Calculated properties

Compound & Space group & Method & Result \\
\hline
cubic V$_2$MoFe intermetallic & Fm-3m, cubic & r²SCAN & minimum V–Fe interatomic distance 2.60 Å; minimum V–Mo interatomic distance 2.60 Å \\
KB5O7(OH)2 & P21/c & r²SCAN & minimum H–O interatomic distance 0.97 Å; minimum B–O interatomic distance 1.34 Å; minimum K–O interatomic distance 2.66 Å \\
Fe6Ga2C & P4/mmm & r²SCAN & minimum Fe–C interatomic distance 1.93 Å; shortest Fe–Fe distance 2.49 Å; minimum Fe–Ga interatomic distance 2.59 Å \\
rhombohedral TiRuF$_6$ (titanium ruthenium fluoride) & R-3, rhombohedral & r2SCAN+U & minimum Ti–F interatomic distance 1.89 Å; minimum Ru–F interatomic distance 2.05 Å \\
Tl3MnSb2Te6 & C2/m & r2SCAN+rVV10 & minimum Mn–Te interatomic distance 2.89 Å; minimum Sb–Te interatomic distance 3.06 Å; minimum Tl–Te interatomic distance 3.29 Å \\
BaCaMgTe3 & Cmcm & r2SCAN+rVV10 & minimum Mg–Te interatomic distance 2.75 Å; minimum Ca–Te interatomic distance 3.16 Å; minimum Ba–Te interatomic distance 3.52 Å \\
Ti4AlSb & C2/m & r²SCAN & shortest Ti–Ti distance 2.78 Å; minimum Ti–Al interatomic distance 2.81 Å; minimum Ti–Sb interatomic distance 2.89 Å \\
tetragonal Cu$_4$Au$_2$Zn intermetallic & I4/mmm, tetragonal & r²SCAN & minimum Au–Zn interatomic distance 2.60 Å; shortest Cu–Cu distance 2.60 Å \\
TlAgBe2F6 & C2/c & r²SCAN & minimum Be–F interatomic distance 1.52 Å; minimum Ag–F interatomic distance 2.25 Å; minimum Tl–F interatomic distance 2.76 Å \\
orthorhombic erbium monosilicide & Cmcm, orthorhombic & r²SCAN & shortest Si–Si distance 2.48 Å; minimum Er–Si interatomic distance 2.91 Å \\
orthorhombic LiH$_6$I & Immm, orthorhombic & r2SCAN+rVV10 & shortest H–H distance 0.75 Å; minimum Li–H interatomic distance 2.15 Å; minimum Li–I interatomic distance 2.68 Å \\
rhombohedral Sc$_4$Ag$_2$InGa intermetallic & R-3m, rhombohedral & r²SCAN & minimum Sc–Ga interatomic distance 2.86 Å; minimum Sc–Ag interatomic distance 2.91 Å; minimum Sc–In interatomic distance 3.02 Å \\
monoclinic ZnAl$_2$VO$_6$ (zinc aluminum vanadium oxide) & C2/c, monoclinic & r2SCAN+U & minimum V–O interatomic distance 1.74 Å; minimum Al–O interatomic distance 1.75 Å; minimum Zn–O interatomic distance 1.98 Å \\
tetragonal Rb$_2$NaPdF$_6$ (rubidium sodium palladium fluoride) & I4/mmm, tetragonal & r²SCAN & minimum Pd–F interatomic distance 1.96 Å; minimum Na–F interatomic distance 2.23 Å; minimum Rb–F interatomic distance 2.98 Å \\
orthorhombic thallium magnesium chloride & Pnma, orthorhombic & r2SCAN+rVV10 & minimum Mg–Cl interatomic distance 2.42 Å; minimum Tl–Cl interatomic distance 3.17 Å \\
monoclinic MgIrGa$_2$ intermetallic & P2$_1$/c, monoclinic & r²SCAN & minimum Ir–Ga interatomic distance 2.49 Å; minimum Mg–Ir interatomic distance 2.77 Å \\
monoclinic Li$_2$TlAg$_3$Br$_6$ (lithium thallium silver bromide) & C2/m, monoclinic & r2SCAN+rVV10 & minimum Li–Br interatomic distance 2.58 Å; minimum Ag–Br interatomic distance 2.65 Å; minimum Tl–Br interatomic distance 3.16 Å \\
orthorhombic Zr$_3$Cu$_8$ intermetallic & Pnma, orthorhombic & r²SCAN & shortest Cu–Cu distance 2.38 Å; minimum Zr–Cu interatomic distance 2.66 Å \\
scheelite-type KOsO$_4$ & - & r²SCAN & minimum Os–O interatomic distance 1.74 Å; minimum K–O interatomic distance 2.78 Å \\
orthorhombic LaUPu$_2$O$_8$ (lanthanum uranium plutonium oxide) & Pmmm, orthorhombic & r2SCAN+U & minimum U–O interatomic distance 2.20 Å; minimum Pu–O interatomic distance 2.29 Å; minimum La–O interatomic distance 2.46 Å \\
CaY2IrO6 & P21/c & r²SCAN & minimum Ir–O interatomic distance 1.99 Å; minimum Y–O interatomic distance 2.21 Å; minimum Ca–O interatomic distance 2.23 Å \\
Cs5SbSe4Cl2 & Amm2 & r2SCAN+rVV10 & minimum Sb–Se interatomic distance 2.47 Å; minimum Cs–Cl interatomic distance 3.46 Å \\
orthorhombic Fe$_2$Ni$_8$B (iron nickel boride) & Immm, orthorhombic & r²SCAN & minimum Ni–B interatomic distance 1.94 Å; minimum Fe–Ni interatomic distance 2.45 Å; shortest Ni–Ni distance 2.45 Å \\
monoclinic Ca$_2$Ag$_6$Sn intermetallic & C2/m, monoclinic & r²SCAN & shortest Ag–Ag distance 2.76 Å; minimum Ag–Sn interatomic distance 2.76 Å; minimum Ca–Ag interatomic distance 3.17 Å \\
orthorhombic Mg$_{11}$Mn$_2$O$_{13}$ (magnesium manganese oxide) & Immm, orthorhombic & r2SCAN+U & minimum Mg–O interatomic distance 2.08 Å; minimum Mn–O interatomic distance 2.12 Å \\
tetragonal Ti$_5$Si$_2$P & I4/mcm, tetragonal & r²SCAN & shortest Si–Si distance 2.40 Å; minimum Ti–Si interatomic distance 2.52 Å; minimum Ti–P interatomic distance 2.66 Å \\
hexagonal TaRhGa intermetallic & P-62m, hexagonal & r²SCAN & minimum Rh–Ga interatomic distance 2.62 Å; minimum Ta–Rh interatomic distance 2.71 Å \\
triclinic C$_{20}$H$_{40}$CuN$_6$O$_8$ & P-1, triclinic & r2SCAN+rVV10 & minimum H–O interatomic distance 0.97 Å; minimum N–H interatomic distance 1.02 Å; minimum H–C interatomic distance 1.08 Å; minimum C–O interatomic distance 1.26 Å; minimum N–C interatomic distance 1.34 Å; shortest C–C distance 1.39 Å \\
orthorhombic zinc metatitanate & Cmc2$_1$, orthorhombic & r²SCAN & minimum Ti–O interatomic distance 1.84 Å; minimum Zn–O interatomic distance 1.91 Å \\
orthorhombic PbS$_2$O$_3$ & Pbca, orthorhombic & r2SCAN+rVV10 & minimum S–O interatomic distance 1.47 Å; shortest S–S distance 2.05 Å; minimum Pb–O interatomic distance 2.64 Å \\
orthorhombic ZrTi$_2$Rh intermetallic & Immm, orthorhombic & r²SCAN & minimum Ti–Rh interatomic distance 2.76 Å; minimum Zr–Rh interatomic distance 2.76 Å \\
rhombohedral Fr$_5$AgBi$_2$ intermetallic & R-3m, rhombohedral & r2SCAN+rVV10 & minimum Ag–Bi interatomic distance 2.75 Å; minimum Fr–Bi interatomic distance 3.91 Å; minimum Fr–Ag interatomic distance 3.93 Å; shortest Fr–Fr distance 4.13 Å \\